According to r2SCAN+rVV10, a C atom (bonded to 3 H and C; one of 2 alike) of intact adsorbed AlMe2(OiPr) on bare monoclinic-phase HfO2 (001) substrate (0.95 nm⁻² coverage) (remark: the surface is metastable, as it has a lower form; at best metastable, as a reacted form is lower; a bond of the surface opens) has a bond length C-H of 1.09 Å, a bond length C-C of 1.51 Å and a height above the adsorbate-free surface's top heavy atom of 2.9 Å. At the RPBE//r2SCAN+rVV10 level, the reaction Hf* + 4 F* + HNMe2(g) → Hf vacancy + HfF3(NMe2)(g) + HF(g) at a top Hf atom (originally bonded to 6 F) on amorphous-state HfOF2 (in-plane supercell area: 1.39 nm2) (remark: r2SCAN+rVV10 missed its lab check on which materials etch; one site of one small amorphous model) shows an overall reaction energy per atom removed of 1.94 eV. According to PBEsol on HSE06 geometries, a pair made of a Mg dopant on a Hf site and a H interstitial in HfZrO4 (Pc) (polar orthorhombic phase, Hf and Zr in alternate (001) planes, charge 0, spin 1/2, about C1 symmetry, nucleus: Hf with 7 O at 2.02 to 2.27 Å, 2.27 Å from the atom with the most spin) (remark: this charge is never the stable one; the isotropic part lacks core polarization) has an isotropic ¹⁷⁷Hf hyperfine coupling a of -12.6 MHz and an axial ¹⁷⁷Hf hyperfine coupling b (A∥ = a + 2b) of -0.31 MHz. At the HSE level, Tc on Zr's site in monoclinic ZrO2 (P21/c) (charge +1, spin 1, about C1 symmetry, nucleus: O with 1 Tc at 2.00 Å and 2 Zr at 2.10 to 2.11 Å, 2.0 Å from the atom with the most spin) shows a principal ¹⁷O hyperfine value (smallest in size) of -1.70 MHz, a principal ¹⁷O hyperfine value (middle in size) of 2.55 MHz, a principal ¹⁷O hyperfine value (largest in size) of -8.23 MHz and a core-polarization part of the isotropic ¹⁷O hyperfine coupling of 1.37 MHz. According to LAK on r2SCAN geometries, a Ga atom (bonded to 4 O at 1.82 to 1.94 Å) in amorphous oxide of In and Ga in the atomic ratio 1:5 (pristine, quenched model 8) (remark: such values missed their lab check; a learned potential made the glass) has a quadrupole coupling C_Q of ⁷¹Ga of 15.4 MHz. According to r²SCAN, an O atom (bonded to 2 In and 1 Ga; 2.69 Å from the defect) at an O vacancy holding two H (charge +2; as one H on metal and a hydroxyl; the missing O was bonded to 4 In; nearest metals In at 2.1 Å, In at 2.2 Å, In at 2.5 Å, In at 2.6 Å and Ga at 3.6 Å) in amorphous oxide of In and Ga in the atomic ratio 2:1 (remark: not checked against measurements; a learned potential made the glass; without the cell's charged background, about 0.2 eV higher per unit of positive charge; with the core hole its sign may differ) has an initial-state O 1s binding-energy shift (relative to its element's mean in the defect-free film) of 0.19 eV and an initial-state O 1s binding-energy shift (relative to the same atom without the defect) of 0.50 eV. According to ωB97X-D3(BJ), the first-order saddle point on the gas-phase ligand-exchange pathway from GeH3CH3 + Al(CH3)3 to GeH2(CH3)2 + AlH(CH3)2 (singlet-state reaction) has a magnitude of the imaginary frequency of 342 cm-1, a Ge-Al distance (additional bond between the two reactants) of 2.71 Å, a Ge-Al Mayer bond order (additional bond between the two reactants) of 0.28 and a total Hirshfeld charge on the first reactant's atoms of 0.06 e. According to harmonic transition-state theory on r2SCAN+rVV10//rev-vdW-DF2, the reaction HfHCp(NH)* → HfCp(NH)* + H* on Hf/N-terminated HfN(100) (remark: the same calculation in rev-vdW-DF2 missed its lab check on barriers) has a log10 of the forward rate constant in s⁻¹ (200 °C) of 1.3, a log10 of the forward rate constant in s⁻¹ (300 °C) of 3.4, a log10 of the forward rate constant in s⁻¹ (400 °C) of 4.9 and a log10 of the backward rate constant in s⁻¹ (300 °C, per site at unit coverages) of 8.4. According to ωB97M-V//r2SCAN+rVV10, SiH2Cl2 on GaN(0001) with 75% of the top-layer Ga atoms bonded to H (coverage 0.95 per nm², reacted: split into SiH2Cl (on Ga and H) and Cl (on Ga), 1 Si-Cl bond opened) (remark: not checked against measurements; the slab has an unscreened polarization field; other products may be lower) has a reactive adsorption energy from the gas (negative if exothermic) of -1.32 eV. At the ωB97X-D3(BJ) level, the transition state of the gas-phase protolysis Al(CH3CH(CH3)O)(CH3)2 + HBr → Al(CH3CH(CH3)O)(CH3)Br + CH4 (singlet-state reaction) shows a Al-C distance (breaking bond) of 2.03 Å, a Al-C Mayer bond order (breaking bond) of 0.86, a H-Br distance (breaking bond) of 1.55 Å, a H-Br Mayer bond order (breaking bond) of 0.66, a Al-Br distance (forming bond) of 2.68 Å and a Al-Br Mayer bond order (forming bond) of 0.39. According to LAK + Landauer transport, the N-terminated rock-salt TaN(111) / C11b MoSi2(110) junction (lower crystal first, 7:3 ratio of surface cells, max. strain 2.6%, 19° between close-packed directions of adjacent crystals) (remark: the same calculation in r2SCAN missed its lab check on sharp joins of pure metals; an idealized interface; a layer is distorted or partly rebuilt; sensitive to the cell, as the crystal has few channels) has a specific resistance of 30.1 fΩ m². At the HSE06 on r2SCAN+rVV10 geometries level, cation-anion co-doped ZrO2 (La on 3.12% of metal sites, Cl on 1.56% of anion sites) in the antipolar orthorhombic Pbca phase (fully relaxed, single Zr31LaO63Cl SQS) (remark: not checked against measurements) shows a computed band gap (counting any defect levels) of 5.29 eV. According to HSE06//r2SCAN+rVV10, the removal of one surface atom as SiCl(g) on bare 2×2-reconstructed Si(111) containing adatoms and rest atoms, following chlorine adsorption to 1.3 × 10¹⁴ cm⁻² (in-plane supercell area: 1.53 nm2) (remark: not checked against measurements; an upper bound) has a removal energy (at the easiest site found, with any ligands taken from the surface) of 5.84 eV. At the r²SCAN level, an unsupported 1.75-nm-thick nanosheet with (0001) faces, made of TaSi2 (P6_222) (number of atomic layers N = 8) (remark: not checked against measurements) shows an excess energy over the bulk crystal (0 K) of 0.257 eV/atom and an excess energy per nominal surface area (0 K) of 2.49 J/m². At the HISS + transition-state theory with a kT/h prefactor level, an ordinary Si-O bond near the o-phase Hf0.5Zr0.5O2(100)/a-SiO2 interface (0.1 Å into the amorphous SiO2 from interface 2, total charge 0, reaction: among the atoms of Si-O + H2, a step that breaks Si-O and H-H and forms Zr-O, Si-H and O-H) (remark: one path at one site in one model; a more direct path may be much lower; not checked against measurements) shows a log10 of the zero-point-corrected forward rate per second (at 125 °C) of -23.8, a log10 of the zero-point-corrected forward rate per second (at 400 °C) of -8.6, a log10 of the zero-point-corrected reverse rate per second (at 125 °C) of 2.3 and a log10 of the zero-point-corrected reverse rate per second (at 400 °C) of 6.9. According to LAK on r2SCAN geometries, an O atom (bonded to 2 In and 2 Zn; 3.12 Å from the defect) at an O vacancy holding one H (charge +1; as H on metal; the missing O was bonded to 2 In and 1 Zn; nearest metals Zn at 2.0 Å, In at 2.1 Å, In at 2.5 Å, Zn at 2.8 Å and Zn at 3.2 Å) in amorphous oxide of In and Zn in the atomic ratio 1:5 (remark: such values missed their lab check; a learned potential made the glass) has a quadrupole coupling C_Q of ¹⁷O of -2.31 MHz. According to rev-vdW-DF2, the reaction Al(C2H5)(acac)* → Al(C2H5)* + acac* on Al/Ru-terminated RuAl(110) (acac: acetylacetonate) (remark: DFT didn't follow the whole path) has a Al-O distance in the transition state (breaking bond) of 2.11 Å, a magnitude of the transition state's imaginary frequency (rigid slab) of 163 cm-1, a net Bader charge on the adsorbate in the transition state of -0.46 e and a zero-point correction to the forward barrier of 0.01 eV. At the HSE level, N_O defect near the interface between amorphous HfO2 and the amorphous InGa3Zn2O8 beneath it (1.1 Å into the amorphous HfO2 from interface 1, at a site bonded to 3 Hf, Fermi level at the VBM of amorphous InGa3Zn2O8, against N2 molecules and O2 molecules) (remark: one site in one model; includes a wider rearrangement of the stack; not converged with the cell's size; not checked against measurements) shows a formation energy (charge +5) of -7.17 eV, a formation energy (charge +4) of -5.06 eV, a formation energy (charge +3) of -2.29 eV, a formation energy (charge +2) of 0.49 eV and a formation energy (charge +1) of 2.89 eV. At the HSE06 (partly with r2SCAN force constants) + T-matrix and Boltzmann transport level, a La dopant on a B site in zinc-blende BP (charge state +1, 1 unpaired electron, off-center La, free-carrier scattering neglected, defect concentration 1×10²⁰ cm⁻³) (remark: the same calculation in r2SCAN missed its lab check on dopants that give free carriers; leaves out scattering by the defect's spin or reorientation; rough, as its electronic state depends on the k-points) shows a mean phonon-defect scattering rate (1.5 THz) of 52 ns⁻¹, a mean phonon-defect scattering rate (2 THz) of 43 ns⁻¹, a mean phonon-defect scattering rate (3 THz) of 170 ns⁻¹, a mean phonon-defect scattering rate (4 THz) of 64 ns⁻¹, a mean phonon-defect scattering rate (6 THz) of 120 ns⁻¹ and a mean phonon-defect scattering rate (8 THz) of 170 ns⁻¹. According to r²SCAN, an added carbon atom in amorphous Ti35Al15N50 (mean of the supercells, without zero-point correction) (remark: not checked against measurements; a most stable site has a host atom moved to another place, and a lower one may have been missed; a site's energy may be too low, if the glass itself settled; the glass itself settled at a site, which makes this unsure; a learned potential made the glass) has a solution energy at the most stable site (per atom, from diamond) of -0.65 eV. At the transition-state theory on PBEsol level, a single Zn adatom on bare MgO(100) (remark: the same calculation in r2SCAN+rVV10 missed its lab check on barriers; the prefactor is assumed, and may be tenfold off; only a scale, as the barrier is under 3 kT) shows a rate per path of hopping in the easiest direction (25 °C) of 1.6e+12 s⁻¹, a rate per path of hopping in the easiest direction (100 °C) of 2.6e+12 s⁻¹, a rate per path of hopping in the easiest direction (250 °C) of 5e+12 s⁻¹ and a rate per path of hopping in the easiest direction (400 °C) of 7.7e+12 s⁻¹. According to r2SCAN+rVV10, the band of the bend of OH bonded to two Zn (mixed with the twist of SiH2 bonded to two O; torsion of OH bonded to Si; the higher in wavenumber of 2 such; one mode per cell) at the reacting site after the step O-SiH3* + H2O → O-SiH2(OH)* + H2 (earlier: SiH3(NiPr2) binds at O-H and loses NiPr2 as HNiPr2) on amorphous InGaZnO4 with 6.9 OH per nm² (1.2 nm² cell) (remark: such values missed their lab check in r2SCAN+rVV10; one small patch, and a learned potential made the glass; the product may have lower forms) has a harmonic wavenumber of 796 cm-1 and a harmonic wavenumber with D in place of H of 585 cm-1. According to CCSD(T)//ωB97X-D3(BJ), the gas-phase dissociative electron attachment e⁻ + ZrCl2(OMe)2 → ZrCl(OMe)2⁻ + Cl (remark: not checked against measurements) has a thermochemical threshold energy at 0 K of 4.41 eV. According to rev-vdW-DF2//r2SCAN+rVV10, I-adsorbed Ir(100) (θ = 6.8 I/nm², initially adsorbate-free surface) (in-plane supercell area: 1.18 nm2) (remark: r2SCAN+rVV10 missed its lab check on level shifts) has a work function of 4.62 eV and a change in work function from the unmodified surface of -1.18 eV.